Calculated properties

crystal & symmetry & case & functional & remark & result \\
\hline
AB-type thermal ALD of Ir on the Ir(111) surface (A = Ir(hfac)(CO)2, B = O3) & - & doses: 10 Pa for 2 s then 100 Pa for 10 s, with 5 s purges, hfac: hexafluoroacetylacetonate & a mean-field microkinetic model on r2SCAN+rVV10//rev-vdW-DF2 (worse than guessing on published processes) & this model missed its lab check; the model has no sink for the precursor's carbon, so any that stays limits growth; saturation is unsure, as dense layers rebuild the surface; self-limited growth & net Ir atom uptake per ALD cycle at 400 °C 3.2 atoms/nm² \\
amorphous In-Ga-Zn-O (In:Ga:Zn = 3:1:1) & - & O atom (bonded to 2 In and 1 Zn; 3.47 Å from the defect) at an O vacancy with one H 3.6 Å away (charge -1; as H on metal; the missing O was bonded to 2 In and 1 Zn; the metals nearest to the vacant site are In at 1.6 Å, In at 2.1 Å, In at 2.2 Å, Zn at 2.6 Å and Zn at 3.1 Å) & LAK on r2SCAN geometries & such values missed their lab check; a learned potential made the glass; it may ionize in a larger cell; metals trap two of the electrons, and in HSE06 such forms are almost never as stable as charge +1; the sign means little, as η is near 1 & ¹⁷O quadrupole coupling C_Q (eQV_zz/h) 3.40 MHz \\
a single Co adatom on Ta(110) with Mo in a quarter of its top layer & - & - & r2SCAN+rVV10 & functionals disagree on its spin; the added element's arrangement is assumed & shortest distance to an Ta atom at the transition state of the lowest-barrier hop 2.41 angstrom; adatom z coordinate at the saddle point of the easiest hop, with the clean surface's topmost atom at z = 0 1.87 angstrom; Bader partial charge at the lowest-barrier hop's transition state -0.41 e; absolute Hirshfeld spin moment of the adatom at the saddle point of the easiest hop 1.87 μB \\
N2H4 adsorbed on Rh(211) precovered with 1.7 acac per nm² & - & 1.78 nm² cell, acac: acetylacetonate & rev-vdW-DF2 & - & shortest adsorbate-to-substrate N–Rh bond distance 2.13 angstrom; longest N-H bond length in the adsorbate 1.04 angstrom; intramolecular N–N bond length of the adsorbed species 1.48 angstrom \\
β-Si3N4 & - & interstitial platinum atom (Pt_i), uncharged & r2SCAN + T-matrix & not checked against measurements; the change in the bonds probably reaches beyond the atoms calculated; this method makes the pure crystal's conductivity far too high & lowest resonance frequency of phonon scattering from scattering phase shifts, sharp and broad resonances alike 1.4 THz \\
polar o-HfO2 co-doped on the cation sublattice with Sc (12.5%) and W (6.25%) & - & stress-free, Hf26Sc4W2O64 SQS supercell, one configuration & DFT (LDA) & not checked against measurements & computed bandgap (counting any defect levels) 2.25 eV \\
amorphous oxide of Ga and Zn in the atomic ratio 1:5 & - & Zn atom (neighbours O at 1.96, 1.97 and 2.22 Å; nearest metal Zn at 2.60 Å; 2.19 Å from the defect) with the most spin in its sphere at an O vacancy holding one H (charge 0; as H on metal; the missing O was bonded to 4 Zn; nearest metals Zn at 1.9 Å, Zn at 1.9 Å, Zn at 2.2 Å, Zn at 2.7 Å and Zn at 2.9 Å) & DFT (r2SCAN) & a learned potential made the glass; it may ionize in a larger cell; this form is never the stable one in HSE06 & s contribution to the local spin moment in the PAW sphere 0.073 electrons; spin-up minus spin-down p occupancy of the atom's PAW sphere 0.051 electrons; d component of the site-projected spin magnetisation (PAW sphere) 0.008 electrons \\
HfSiO4 & I41/amd & substitutional phosphorus impurity at the silicon site paired with the oxygen vacancy (P_Si–V_O), charge 0, spin 1/2, about Cs symmetry, nucleus: O with 1 Si at 1.63 Å and 2 Hf at 2.13 to 2.26 Å, 5.68 Å from the atom with the most spin & hybrid DFT (HSE06) & this charge is never the stable one & smallest-magnitude principal value of the ¹⁷O hyperfine tensor -18.6 MHz; principal component of A(¹⁷O) with the second-largest magnitude -18.8 MHz; largest-magnitude principal value of the ¹⁷O hyperfine tensor -21.4 MHz; core-polarization contribution to the ¹⁷O isotropic hyperfine coupling constant 0.20 MHz \\